DFT results

compound & space group & system & functional & remark & A$_{iso}$(¹⁷⁷Hf) [MHz] & ¹⁷⁷Hf anisotropic hyperfine parameter b (A∥ = a + 2b) [MHz] \\
\hline
baddeleyite-type hafnium(IV) oxide & - & hydrogen–aluminum complex (H$_{\mathrm{i}}$–Al$_{\mathrm{Hf}}$), charge +1, spin 1/2, about C1 symmetry, nucleus: Hf with 7 O at 2.01 to 2.29 Å, 2.13 Å from the atom with the most spin & HSE & a lower, rearranged state exists; the isotropic part lacks core polarization & -21.3 & -0.73 \\
zircon-type hafnium(IV) silicate & - & oxygen divacancy (V$_{\mathrm{O}}$–V$_{\mathrm{O}}$), charge -3, spin 1/2, about C1 symmetry, nucleus: Hf with 6 O at 2.11 to 2.68 Å and 1 Hf at 3.06 Å, 3.06 Å from the atom with the most spin & r²SCAN on HSE06 geometries & hardly checked against measurements for such a metal; the orbital term is left out, and may be large; the isotropic part lacks core polarization & 106 & 8.06 \\
hafnium zirconate & Pc & vacancy–fluorine complex (V$_{\mathrm{O}}$–F$_{\mathrm{O}}$), polar orthorhombic phase, Hf and Zr in alternate (001) planes, charge 0, spin 1/2, on the O site with 2 Hf and 1 Zr at a mean 2.11 Å and the O site with 2 Hf and 2 Zr at a mean 2.19 Å, about C1 symmetry, nucleus: Hf with 6 O at 2.07 to 2.38 Å, 3.27 Å from the atom with the most spin & HSE & hardly checked against measurements for such a metal; the orbital term is left out, and may be large; the isotropic part lacks core polarization & -5.16 & 3.48 \\